r2SCAN+rVV10 run on DyCl3(001)/Sr3Sn2O7(100) finished: work of separation per unit area = 0.255 J/m^2, shortest interatomic distance across the interface = 3.19 Å, potential step due to the interface dipole = 0.0773 eV
r2SCAN+rVV10 run on NaI(100)/TiO2(100) (P4_2/mnm) finished: work of separation per unit area = 0.447 J/m^2, shortest interatomic distance across the interface = 2.33 Å, potential step due to the interface dipole = -0.486 eV
r2SCAN+rVV10 with HSE06 band edges run on TiN(100)/BAs(100) interface (remark: this method failed a lab check: a barrier's change between two metals on one substrate) finished: n-type Schottky barrier height = 1.47 eV, p-type Schottky barrier height = 0.288 eV
r2SCAN+rVV10 run on SnO(001)/cubic LaAlO3(100) finished: work of separation per unit area = 0.692 J/m^2, shortest interatomic distance across the interface = 2.12 Å, potential step due to the interface dipole = 1.36 eV
r2SCAN+rVV10 run on Mg(0001)/TaSi2(0001) finished: work of separation per unit area = 2.11 J/m^2, shortest interatomic distance across the interface = 2.55 Å, junction contact potential = -0.453 eV
r2SCAN+rVV10 run on Fm-3m NaCl(100) on P-43m Cu3TaS4(100) finished: shortest interatomic distance across the interface = 2.40 Å
HSE06 + SOC run on InAs/In0.25Al0.75As0.3125Sb0.6875 on In0.75Al0.25As(110) finished: conduction band offset (second layer relative to the first layer) = 1.05 eV, valence band offset (first layer relative to the second layer) = -0.222 eV, calculated band gap E_g of the first layer = 0.361 eV, calculated band gap E_g of the second layer = 1.19 eV
r2SCAN+rVV10 with HSE06 band edges run on NiWO4(010)/MgWO4(010) heterointerface, coincidence cell 2 finished: valence band offset (film relative to the substrate) = 0.762 eV, conduction band offset (film relative to the substrate) = -0.165 eV
r2SCAN+rVV10 run on TaRu(110)/hexagonal BN(0001) finished: shortest interatomic distance across the interface = 2.23 Å, potential step due to the interface dipole = 1.55 eV
HSE06 with r2SCAN's spin-orbit shift run on ZrSe2/HfS2 heterobilayer finished: calculated band gap E_g of the bottom layer = 2.01 eV, calculated band gap E_g of the top layer = 1.08 eV
r2SCAN meta-GGA run on NiSi/BP(001) metal-semiconductor junction finished: interfacial energy = 1.29 J/m^2
r2SCAN+rVV10 run on MgCl2(0001)/Y3TaO7(110) finished: work of separation per unit area = 0.536 J/m^2, shortest interatomic distance across the interface = 1.93 Å, potential step due to the interface dipole = 0.531 eV
r2SCAN with HSE06's edges run on rock-salt InTe finished: electron injection barrier E_CBM − E_F at the junction with SrTiO3(001) (r2SCAN, HSE06-corrected band edges) = 1.41 eV, hole Schottky barrier at the interface with SrTiO3(001) from r2SCAN using HSE06 band edges = 1.93 eV
r2SCAN meta-GGA run on Er2RuIr (P4/mmm), (114) surface finished: workfunction = 3.35 eV
r2SCAN+rVV10 with HSE06 band edges run on Fm-3m NaF(100) on Fm-3m BaTe(100), fit 2 finished: valence band offset (film relative to the substrate) = -4.92 eV, conduction band offset (film relative to the substrate) = 1.87 eV
HSE06 + SOC run on In0.5Al0.0625Ga0.4375As/In0.5625Al0.4375P heterostructure grown on InP(001) finished: valence band offset (first layer relative to the second layer) = 0.476 eV, calculated band gap E_g of the first layer = 0.742 eV
HSE06 + SOC run on GaAs0.125Sb0.875/AlAs on In0.41Al0.59As(110) finished: conduction band offset (second layer relative to the first layer) = 0.0864 eV, valence band offset (first layer relative to the second layer) = 1.38 eV, calculated band gap E_g of the first layer = 0.381 eV, calculated band gap E_g of the second layer = 1.85 eV
r2SCAN meta-GGA run on TiAl on GaAs(110) finished: interfacial energy = 0.0176 J/m^2
r2SCAN meta-GGA run on Ni2Si2Y (Pbcm, #57) finished: modulus of rigidity = 63 GPa, Young's modulus = 165 GPa
r2SCAN+rVV10 with HSE06 band edges run on monolayer PdSe2 on Ca2N (remark: the sheet didn't stay whole; this method failed a lab check: a barrier's change between two contacts, against spectra) finished: n-type Schottky barrier height = 0.993 eV, p-type Schottky barrier height = 1.25 eV
r2SCAN+rVV10 run on CaS(100)/CuScO2(11-20) finished: work of separation per unit area = 1.12 J/m^2, shortest interatomic distance across the interface = 2.50 Å, potential step due to the interface dipole = 0.637 eV
r2SCAN+rVV10 run on P4/mbm Mo3B2(201) on Fm-3m MgO(100) (remark: this method failed a lab check: work of separation) finished: work of separation per unit area = 0.846 J/m^2
r2SCAN+rVV10 run on RbI(100)/Ba2TiO4(10-1) finished: work of separation per unit area = 0.388 J/m^2, shortest interatomic distance across the interface = 2.68 Å, potential step due to the interface dipole = 0.0643 eV
r2SCAN+rVV10 with HSE06 band edges run on HfN(100)/AlGaN2(010) [wurtzite (10-10)] interface (remark: this method failed a lab check: a barrier's change between two metals on one substrate) finished: n-type Schottky barrier height = 2.19 eV, p-type Schottky barrier height = 2.19 eV
r2SCAN+rVV10 run on MgF2(101)/MgO2H2(0001) finished: work of separation per unit area = 0.294 J/m^2, shortest interatomic distance across the interface = 1.84 Å, potential step due to the interface dipole = 0.940 eV
r2SCAN+rVV10 run on 1L-WSi2N4 on a Co(0001) electrode finished: ideal work of separation (unrelaxed) = 0.467 J/m^2, interlayer spacing at the contact = 3.11 Å, work function Φ of the contact = 5.01 eV, vacuum level (VL) shift due to the added sheet = -1.15 eV
r2SCAN+rVV10 run on NdMg2(111)/CaCN2(11-20) finished: shortest interatomic distance across the interface = 2.60 Å, potential step due to the interface dipole = 1.35 eV
r2SCAN with HSE06 band edges run on TaSi2/GaP(110) metal-semiconductor junction (remark: this method failed a lab check: a barrier's change between two contacts on one III–V crystal; this method failed a lab check: a barrier's change between two nitrides or other such compounds on Si or Ge) finished: n-type Schottky barrier height = 1.08 eV, p-type Schottky barrier height = 1.15 eV
r2SCAN+rVV10 with HSE06 band edges run on interface between Ag(001) and anatase-structured TiO2(101) finished: n-type Schottky barrier height = 0.188 eV [experiment: Ag on TiO2: Schottky barrier for electrons = 0.9 eV (film, approximate, after annealing in air at 250 C, I-V)]
r2SCAN+rVV10 run on Fm-3m K2Te(111) on P-3m1 Ba5Nb4O15(0001) finished: work of separation per unit area = 0.872 J/m^2, shortest interatomic distance across the interface = 2.74 Å, potential step due to the interface dipole = 0.687 eV
HSE06 + SOC run on In0.8125Ga0.1875As/Al0.25Ga0.75As0.3125Sb0.6875 heterostructure grown on In0.75Al0.25As(001) finished: valence band offset (first layer relative to the second layer) = -0.367 eV, calculated band gap E_g of the first layer = 0.406 eV
r2SCAN with HSE06 band edges run on Ir/Ge(001) metal-semiconductor junction finished: n-type Schottky barrier height = 0.749 eV, p-type Schottky barrier height = -0.0959 eV [experiment: Ir on Ge: Schottky barrier for electrons = 0.42 eV (300 K, n-type; average where reported values spread)]